Crystal & Space group & Functional & Result \\
\hline
BaCuAs2O7 & P21/c & DFT (r2SCAN) & elongation ratio of the Wulff shape 1.1; flatness of the minimum-surface-energy crystal shape 1.27; dominant facet family's share of the equilibrium crystal shape (ECS) area 23 %; mean surface energy of the equilibrium morphology 0.684 J/m²; formation energy E_f of 5 nm NPs -1.647 eV atom⁻¹; sphericity Ψ of the equilibrium particle shape 0.92 \\
CaPt4Ga2 & I4/mmm & DFT (r2SCAN) & ρ_calc 13.60 g/cc; energy above the lowest-energy combination of other phases 191 meV atom⁻¹; cohesive energy 5.02 eV atom⁻¹; density of states at the Fermi level 0.35 per eV per atom \\